Simulation summary

1. amorphous Ga-Zn oxide (Ga:Zn = 2:1), O atom (bonded to 2 Ga and 1 Zn; 3.23 Å from the defect) at interstitial H (charge +1; as a hydroxyl; nearest metals Ga at 2.3 Å, Ga at 2.6 Å, Ga at 2.7 Å, Ga at 3.1 Å and Ga at 3.3 Å): HSE06 on r2SCAN geometries (remark: such values missed their lab check; a learned potential made the glass; includes a lasting rearrangement of the glass) quadrupole coupling C_Q of ¹⁷O 6.52 MHz
2. Re_1 on clean AlN(101̄0), non-reacted adsorption configuration: rev-vdW-DF2 (remark: the same calculation in r2SCAN+rVV10 missed its lab check) binding energy against the free atom (positive if bound) 2.89 eV
3. the reaction CH2C(CH2)N* → CH2CN* + CH2* on Si-terminated NiSi2(111) precovered with 15.6 Si per nm², 1.15 nm² cell: r2SCAN+rVV10//rev-vdW-DF2 (remark: the same calculation in rev-vdW-DF2 missed its lab check on clean surfaces' barriers; the surface itself rearranges; the barrier may be too low, as DFT didn't follow the whole path) energy of the transition state less that on the clean surface, both relative to the gas 0.59 eV
4. otherwise clean Ge(001)-(2×1) surface, reaction SH* → S* + H* (decomposition of an adsorbed fragment; the group's H moves to a surface Ge atom that is bonded to its site, and its S atom bonds to a surface Ge atom that is two bonds from its site) at neighbouring atoms of two dimers in one row (Ge-SH and Ge-H), in-plane supercell area 2.56 nm²: r2SCAN+rVV10 (remark: not checked against measurements) reaction energy (to the product, at the best site found) -0.18 eV
5. OH-terminated amorphous SiO₂ (4.1 OH nm⁻²), band of the Si-O stretch of OH bonded to Ru and Si (one mode per cell) at the reacting site before the step O-H* + O-Ru(EtCp)* → (O)2Ru* + EtCpH (earlier: Ru(EtCp)(dmpd) binds at O-H and loses dmpd as Hdmpd; dmpd = 2,4-dimethylpentadienyl), 1.5 nm² per periodic cell: GGA-PBEsol (remark: not checked against measurements; one small patch, and a learned potential made the glass) infrared intensity (per cell, field normal to the surface) 4.2 km/mol
6. θ-alumina [No. 12], Si–Hf defect pair (Si_{Al}–Hf_{Al}), charge -1, spin 1/2, on the Al site with 4 O at a mean 1.77 Å and the Al site with 6 O at a mean 1.93 Å, about Cs symmetry, nucleus: Al with 4 O at 1.76 to 1.81 Å, 2.98 Å from the atom with the most spin, mean of 2 alike: DD-PBE0 on HSE06 geometries (remark: the isotropic part lacks core polarization) isotropic ²⁷Al hyperfine coupling a 62.5 MHz, axial ²⁷Al hyperfine coupling b (A∥ = a + 2b) 11.3 MHz
7. amorphous InGaO_x (In/Ga = 1/2), O atom (bonded to 1 In and 2 Ga; 3.72 Å from the defect) at interstitial H (charge -1; as H on metal; nearest metals Ga at 1.6 Å, Ga at 1.8 Å, Ga at 2.9 Å, Ga at 3.1 Å and In at 3.2 Å): r²SCAN (remark: such values missed their lab check; a learned potential made the glass; usually not the lowest form at this charge; includes a lasting rearrangement of the glass) quadrupole coupling C_Q of ¹⁷O 4.16 MHz, field-gradient asymmetry η 0.88
8. a bilayer of PtSSe (S-Pt-Se from the bottom) in AbC BaC stacking, sites lettered from the bottom, anions in capitals: rev-vdW-DF2 with spin-orbit coupling (remark: not checked against measurements) valence band maximum relative to the vacuum above (at 0.24 of the way from Γ to K) -5.054 eV, share of the valence band maximum on layer 1 from the bottom 51 %, share of the valence band maximum on layer 2 from the bottom 49 %, conduction band minimum relative to the vacuum above (at 0.50 of the way from Γ to M) -4.414 eV, share of the conduction band minimum on layer 1 from the bottom 28 %, share of the conduction band minimum on layer 2 from the bottom 72 %